Calculated properties

| formula | case | theory | remark | result |
|---|---|---|---|---|
| tungsten-doped β-Ga₂O₃ (C2/m) at a doping level of 9.5×10²⁰ cm⁻³ (2.5% of the gallium sites) | periodic array of neutral dopants, site beside 6 O, at the undoped r2SCAN lattice, no spin-orbit coupling | r2SCAN meta-GGA | not checked against measurements; dopant states pin the Fermi level, so the carrier count is an estimate | v_doped/v_undoped (conduction band velocity, supercell folding corrected, at the filling level for one electron per dopant) 0.99; spectral weight of the unfolded conduction band at the hypothetical E_F for n = N_dopant 98 %; W contribution to the conduction band at the energy reached by filling it with one electron per dopant 1.0 %; projected weight of the undoped conduction band on the atom to be replaced, at the level one electron per dopant would reach 1.3 % |
| reaction MoCp(CO)2(NO)* → Mo(CO)2(NO)* + (Cp)* on Mo(110) precovered with 1.1 (Cp) per nm² | 1.75 nm² cell | harmonic transition-state theory on rev-vdW-DF2 | this method missed its lab check on clean surfaces' barriers; DFT didn't follow the whole path; may be too fast, as any rise to the separated fragments isn't counted | log10 of the probability of reaction per impinging gas molecule at 300 °C, provided the layer does not block it 0.0 |
| gaseous ZrCl3(OAc) | name: (acetato)trichlorozirconium | ωB97M-V without VV10//ωB97X-D3(BJ) | - | dipole moment 4.52 D |
| (101) surface of α-cristobalite SiO₂ with a surface NH₂ density of 4.9 nm⁻² | reaction N-H* + AlMe2(OiPr) → N-AlMe(OiPr)* + CH4 (first ligand exchange), 1.63 nm² cell | rev-vdW-DF2//r2SCAN+rVV10 | not checked against measurements; the surface is metastable, as it has a lower form | precursor-state adsorption energy before reaction (negative = bound) -1.46 eV; energy change on going from the separated reactants to the separated products -2.05 eV; E_rxn at the most stable site found (separated products vs. separated reactants) -2.16 eV; energy change from separated reactants to products still adsorbed on the surface -2.20 eV; ΔE_des of the gaseous product 0.14 eV |
| gas-phase DEA reaction BiF₂ + e⁻ → BiF + F⁻ | - | ωB97M-V//ωB97X-D3(BJ) | not checked against measurements | thermochemical threshold at 0 K 0.47 eV |
| pristine RuAl(110) | surface Ru atom (bonded to 6 Al and 4 Ru, and to Cl of the adsorbate; 0.1 Å above the adsorbate-free surface's top heavy atom; one of 2 alike) beside intact adsorbed BCl3, coverage 1.00 per nm² | RPBE ΔSCF on r2SCAN+rVV10 geometries | its lab check passed, but had no case like this; at best metastable, as a reacted form is lower | E_B(Ru 3d5/2) − E_B(substrate Ru 3d5/2) 0.00 eV |
| freestanding (001)-oriented nonpolar Pbcn Hf₀.₅Zr₀.₅O₂ thin film with a thickness of 6 cation layers | indexed on a 5.0 × 5.7 × 5.2 Å cell, Hf and Zr in alternate planes, with 2 H2O taken up on each face per 28 Å² cell | r2SCAN on r2SCAN+rVV10 geometries | not checked against measurements; sensitive to the arrangement of H | vacuum-level difference ΔE_vac between the two sides (absolute value) 0.01 eV |
| otherwise clean Si0.5Ge0.5(001)-2×1, strained to the lattice of Si (−2.0%) | reaction SiH3* → SiH2* + H* (decomposition of an adsorbed fragment; the group's H moves to a surface Si atom that is three or more bonds from its site, and its Si atom bonds to a surface Ge atom that is two bonds from its site) at the two atoms of one dimer (Si-SiH3 and Si-H), 2.36 nm² cell | r2SCAN+rVV10 | a structure isn't fully relaxed; one random arrangement of the alloy; the reference surface relaxed to a lower form | ZPE contribution to the activation energy -0.11 eV |
| SiBr₃CH₃* → SiBr₃* + CH₃* on Si-terminated TaSi₂(10-12) | - | r2SCAN+rVV10//rev-vdW-DF2 | the same calculation in rev-vdW-DF2 missed its lab check; only an estimate, as no saddle converged; further bonds break past the saddle | reaction barrier measured from the adsorbed reactant 1.66 eV; apparent activation energy relative to the gas-phase reactant 1.13 eV |
| Cu(iPr-amd) adsorbed on Al-terminated θ-CuAl2(001) precovered with 6.6 CH3 per nm² | 1.83 nm² cell, iPr-amd: N,N'-diisopropylacetamidinate | rev-vdW-DF2 | this method missed its lab check on clean surfaces; the surface itself rearranges; the layer rearranges into a higher form than its reference, and a lower one may exist | adsorption energy E_ads (negative = bound) -3.27 eV; adsorption energy difference from the bare surface (positive if weaker) 1.04 eV |
| surface step Al(C₂H₅)₂* + Ta(CH₃)₃Cl₂* → Al(C₂H₅)₂Cl* + Ta(CH₃)₃Cl* on the aluminum-terminated (110) face of Al₃Ta | - | harmonic transition-state theory on optB88-vdW//rev-vdW-DF2 | the same calculation in rev-vdW-DF2 missed its lab check on barriers | log10(k_rev/s⁻¹) at 300 °C, per site at unit coverages -1.5 |
| trigonal lithium niobate | molybdenum replacing lithium (Mo(Li)), in the growth that favours it most, with chemical potentials relative to the elements of 0 eV for Mo and -2.19 eV for Li | r2SCAN with HSE06 band edges | not checked against measurements | formation energy (charge +3, Fermi level at VBM) -9.87 eV; formation energy (charge +2, Fermi level at VBM) -6.66 eV; formation energy (charge +1, Fermi level at VBM) -2.71 eV; formation energy (charge 0, Fermi level at VBM) 1.35 eV; formation energy (charge -1, Fermi level at VBM) 5.36 eV |